DFT results

Compound; Space group; Functional; Remark; Result
trigonal GdY₂As₃; P3̄m1; DFT-r2SCAN; -; formation energy per atom -1.79 eV atom⁻¹
orthorhombic Ta₂Ni₃Ir₃; Pmmm; DFT-r2SCAN; -; "zz component of the Ta electric-field-gradient tensor in its principal axis system 5.84 ×10²¹ V/m²; Ta quadrupolar asymmetry parameter η_Q 0.84; Ta NQCC (absolute value) 448 MHz; highest ν_NQR(Ta) 88.7 MHz"
orthorhombic Y₄AuC₂; Cmcm; DFT-r2SCAN; -; mean atomic volume 20.9 Å^3/atom
orthorhombic Ga₂CrNpO₈; Cmmm; DFT-r2SCAN; -; net magnetic moment μ 0.00 Bohr magnetons per atom
ZrVMo14; Cmmm; DFT-r2SCAN; -; "V NQCC (absolute value) 0.893 MHz; highest ν_NQR(V) 0.172 MHz"
tetragonal Ba₂TbNbO₆; I4/m; r2SCAN shifted to the HSE06 gap; 4f levels left out; "optical absorption edge at 1 μm⁻¹ (direct transitions only) 4.78 eV; calculated absorption onset energy minus bandgap 0.18 eV; optical absorption edge at 10 μm⁻¹ (direct transitions only) 4.95 eV; linear absorption coefficient (direct transitions, 589 nm) 0.00 per μm; η_max of an ideal 0.5 μm thick solar cell (direct transitions only) 0.0 %"
orthorhombic SrMg₅Al₂; Immm; DFT-r2SCAN; -; mean atomic volume 25.2 Å^3/atom
hexagonal Sr₃ZnAl₃Ge₂; P6̄2m; DFT-r2SCAN; -; "Zn 3d orbital occupancy per atom 9.9; E_F-referenced center of mass of the occupied Zn 3d partial DOS -7.60 eV; Al 3p orbital occupancy per atom 2.5; E_F-referenced center of mass of the occupied Al 3p partial DOS -2.80 eV; Ge 4s orbital occupancy per atom 1.6; E_F-referenced center of mass of the occupied Ge 4s partial DOS -8.24 eV"
EuY3S6; P21/m; DFT-r2SCAN; -; "μ_0M 0.30 T; DOS spin polarization at E_F 75 %"
monoclinic Zn₃In₂F₈; C2/m; r2SCAN+rVV10; -; "single-crystal elastic constant C11 19.1 GPa; single-crystal elastic constant C12 13.1 GPa; single-crystal elastic constant C13 17.3 GPa; single-crystal elastic constant C22 66.6 GPa; single-crystal elastic constant C23 23.4 GPa; single-crystal elastic constant C33 55.0 GPa"
tetragonal NbIr₂; I4₁/amd; DFT-r2SCAN; -; calculated E_gap 0.00 eV
La2Ni2Zn; P4/mbm; DFT-r2SCAN; -; "interband part of Im ε(ω) at a photon energy of 3 eV 10; interband part of Im ε(ω) at a photon energy of 5 eV 6.6"
monoclinic LaRuO₄F; C2/m; DFT-r2SCAN; -; mean atomic volume 18.1 Å^3/atom
C11H11N5O5; P-1; r2SCAN+rVV10 shifted to the HSE06 gap; -; "refractive index n at 38° from [010] (λ = 589 nm) 1.54; n at 589 nm along the indicatrix axis 38° from the crystallographic c axis 2.05; refractive index for 589 nm light polarised at an angle of 25° to the a-axis 2.09"
triclinic Ca₃Cr₃(PO₄)₄; P1̄; r2SCAN+U; -; m_h* along c 4.5 mₑ
Ir5PtAl6; Cmmm; DFT-r2SCAN; -; ρλ along the worst axis 27.9 ×10⁻¹⁶ Ω m²